First-principles data

[HSE06 hybrid DFT] (110) monoclinic Rh2CoSe6 surface in C2/m, monoclinic, 10.7 Å thick: electron work function = 5.38 eV
[r²SCAN+SOC] (010) orthorhombic Y3Si surface in Pnma, orthorhombic, 13.6 Å thick: electron work function = 2.99 eV
[DFT (PBEsol)] (010) orthorhombic ErPt surface in Pnma, orthorhombic, 4.4 Å thick: electron work function = 3.42 eV
[HSE06 hybrid DFT] (010) monoclinic MoIr5 surface in C2/m, monoclinic, 3.8 Å thick: electron work function = 5.44 eV
[r2SCAN meta-GGA] (001) orthorhombic Nb11W surface in Immm, orthorhombic, 14.7 Å thick: electron work function = 3.53 eV
[vdW-DF2] Mg2Pd3Sb, (11-20)-oriented slab, thickness ≈ 9 Å, indices referred to the ordered cell, Li substituted for the outermost Mg: electron work function = 4.55 eV
[r2SCAN meta-GGA] (001) orthorhombic MgV5Ru6 surface in Immm, orthorhombic, 6.3 Å thick: electron work function = 4.91 eV
[SOGGA] Sr2NiH5 in I4mm, (100) surface, 5.2 Å film: electron work function = 2.10 eV
[r2SCAN meta-GGA] (100) tetragonal VIr8 surface in I4/mmm, tetragonal, 8.1 Å thick: electron work function = 4.77 eV
[DFT (PBEsol)] (001) tetragonal V2MoO6 surface in P42/mnm, tetragonal, 16.5 Å thick (remark: doubtful): electron work function = 4.41 eV
[mBEEF] Mn3Fe, (0001)-oriented slab, ~12 Å thick ({0001} of the parent hexagonal lattice): electron work function = 4.94 eV
[r²SCAN+D3(BJ)] monoclinic Zr4Se3Te5 in Pm, monoclinic, isolated sheet, 1 layer thick: electron work function = 4.94 eV
[HSE06 hybrid DFT] Au4Ag4Sn in I4/mmm, (110) surface, 18.9 Å film: electron work function = 4.37 eV
[DFT (PBEsol)] (100) tetragonal La4HfAs5 surface in I4, tetragonal, 9.4 Å thick: electron work function = 3.22 eV
[r2SCAN meta-GGA] (001) orthorhombic NbMoSi surface in Pnma, orthorhombic, 4.0 Å thick: electron work function = 4.36 eV
[r2SCAN meta-GGA] Cu2InSe2S in Cc, (010) surface, 11.7 Å film: electron work function = 5.57 eV
[SCAN+rVV10] (001) monoclinic Ti6CN3 surface in P21/m, monoclinic, 8.3 Å thick: electron work function = 3.68 eV
[r2SCAN meta-GGA] (110) cubic MnCoPtAl surface in F-43m, cubic, 4.2 Å thick: electron work function = 4.63 eV
[HSE12s] (11-20) rhombohedral Pd2NiGe4 surface in R-3m, rhombohedral, 9.6 Å thick: electron work function = 4.72 eV
[DFT-LDA] Sb2Te3, Pb substituting for Sb in a sheet, 25% Pb: electron work function = 5.22 eV
[DFT (PBEsol)] Ta6Nb5 in C2/m, (001) surface, 18.5 Å film: electron work function = 3.95 eV
[MS-B86bl] ScPdAg in Cmcm, (001) surface, 10.7 Å film: electron work function = 3.77 eV
[SG4] TaNb3C2 in Pmn21, (010) surface, 10.9 Å film: electron work function = 3.16 eV
[PBEsol+D3(BJ)] SrAgGe3 in I4mm, (100) surface, 9.1 Å film: electron work function = 3.75 eV
[TM] Hf2MoSi2 in P4/mbm, (100) surface, 13.2 Å film: electron work function = 4.16 eV
[rMS-RPBEl] (110) tetragonal VW2GeSi5 surface in I4mm, tetragonal, 4.5 Å thick: electron work function = 4.36 eV
[DFT (PBEsol)] (110) tetragonal W2Rh3Zn surface in P4/mmm, tetragonal, 5.9 Å thick: electron work function = 4.79 eV
[r2SCAN meta-GGA] (100) tetragonal Zr2PtSi2 surface in P4/mbm, tetragonal, 9.5 Å thick: electron work function = 3.55 eV
[GAM] HfTaSe2Te2 in Cm, sheet, 1 layer (remark: doubtful): electron work function = 4.20 eV
[rev-vdW-DF2] Hf3TaSe8 in P2/m, sheet, 1 layer: electron work function = 5.17 eV
[AM05] PdSeO3, neutral Pd vacancy in a sheet, 40-atom cell (remark: doubtful): electron work function = 5.40 eV
[DFT-LDA] (101) tetragonal Fe2PtAl3 surface in P4/mmm, tetragonal, 11.0 Å thick: electron work function = 3.88 eV